DFT results

With MS2, we obtain for monoclinic CdZn₂BeSeTe₃ (space group Pm) (remark: doubtful: it includes the strain energy of another functional's geometry) an alloy formation enthalpy from the Amm2 parent compounds BeZn₃SeTe₃ and BeCd₃SeTe₃ of 14.53 meV atom⁻¹.